- Ta<sub>3</sub>V<sub>3</sub>Rh<sub>2</sub> (R32, #155), (10-10)-oriented surface, film thickness 6.0 Å: MACE-MPA-0 (machine-learned potential) surface energy per unit area 2.5 J m⁻²
- wolframite-type ScTaO4 (P2/c), (110) surface, 7.3 Å film: HSE03 (remark: doubtful: it includes the strain energy of another functional's geometry) surface energy per unit area 1.4 J m⁻²
- Y3IrAg2 (P-3m1), (10-10) surface, 4.3 Å film: DFT-PBEsol surface energy per unit area 1.3 J m⁻²
- Ag<sub>2</sub>Al (P4/nmm, #129), (110)-oriented surface, film thickness 8.1 Å: r2SCAN+rVV10 surface energy per unit area 1.2 J m⁻²
- Li<sub>9</sub>BiSb<sub>2</sub> (Immm, #71), (001)-oriented surface, film thickness 6.9 Å: HISS+SOC (remark: doubtful: it includes the strain energy of another functional's geometry) surface energy per unit area 0.6 J m⁻²
- Sr2Pt4Si3 (I-4m2), (100) surface, 4.1 Å film: r2SCAN+D3(BJ)-ATM (remark: doubtful: it includes the strain energy of another functional's geometry) surface energy per unit area 1.3 J m⁻²
- La<sub>2</sub>In (Pnma, #62), (010)-oriented surface, film thickness 8.3 Å: DFT (r2SCAN) surface energy per unit area 0.8 J m⁻²
- Pb<sub>2</sub>CdSnSe<sub>4</sub> (R3m, #160), (11-20)-oriented surface, film thickness 6.3 Å: SG4 (remark: doubtful: it includes the strain energy of another functional's geometry) surface energy per unit area 0.4 J m⁻²
- Cs2NbCl4I2 (I4/mmm), (100) surface, 11.6 Å film: optB88-vdW (remark: doubtful: it includes the strain energy of another functional's geometry) surface energy per unit area 0.2 J m⁻²
- BaIr<sub>2</sub>In<sub>5</sub> (Immm, #71), (100)-oriented surface, film thickness 10.9 Å: DFT (LDA) (remark: doubtful: it includes the strain energy of another functional's geometry) surface energy per unit area 1.1 J m⁻²
- LaPSe (Pnma), (010) surface, 11.6 Å film: DFT (r2SCAN) surface energy per unit area 1.0 J m⁻²
- Ta<sub>4</sub>GaGeC<sub>2</sub> (P-6m2, #187), (11-20)-oriented surface, film thickness 6.3 Å: DFT (r2SCAN) surface energy per unit area 2.5 J m⁻²
- LiCeCu<sub>2</sub>P<sub>2</sub> (P-3m1, #164), (11-20)-oriented surface, film thickness 4.0 Å: optPBE-vdW (remark: doubtful: it includes the strain energy of another functional's geometry) surface energy per unit area 1.1 J m⁻²
- Ti<sub>2</sub>In<sub>2</sub>N (R-3m, #166), (11-20)-oriented surface, film thickness 6.2 Å: DFT-PBEsol surface energy per unit area 1.5 J m⁻²
- Hf2Zr3N4 (P-3m1), (10-10) surface, 8.3 Å film: SevenNet-l3i5 (machine-learned potential) surface energy per unit area 1.9 J m⁻²
- SnGe<sub>4</sub>Se<sub>2</sub>Te<sub>3</sub> (R3m, #160), (11-20)-oriented surface, film thickness 8.3 Å: hybrid DFT (HSE06) surface energy per unit area 0.2 J m⁻²